First-principles data

Compound & Symmetry & System & observed & Theory & Calculated band gap [eV] \\
\hline
triclinic Au1 In1 Te2 & P1, #1 & under biaxial strain of +1.6% in the (001) plane & - & DSH & 1.6 \\
tetragonal V1 W2 & I4/mmm, #139 & under +1.5% shear between [001] and [110] & - & PBEsol & 0.0 \\
tetragonal N1 Ni1 Sr2 Zn1 & P4/mmm, #123 & - & - & r²SCAN & 0.0 \\
In2SeI4 & I4/mmm & - & - & LAK & 1.1 \\
tetragonal Ag1 Cu1 In1 S4 Tl1 & I-4, #82 & - & - & HSE06 & 0.6 \\
rhombohedral Ag3 S3 Se1 V1 & R3m, #160 & - & - & HSE06 & 1.7 \\
PbGe5C2 & Pmm2 & - & - & HISS+SOC & 0.0 \\
rhombohedral C1 P2 Zn1 & R-3m, #166 & - & - & LAK & 0.0 \\
CuTlSSe & I212121 & - & - & HSE06 & 0.0 \\
CdSiP2 & I-42d & - & band gap = 2.1 eV (single crystal) & HSEsol & 1.9 \\
greenockite (cadmium sulfide) & - & +2% strain along [0001], no Poisson relaxation & unstrained CdS (greenockite, P63mc): band gap = 2.4 eV & r²SCAN+D3(BJ)-ATM & 1.6 \\
IrN2 & P21/c & -1.5% uniaxial strain along [100] & - & HSE06 & 1.2 \\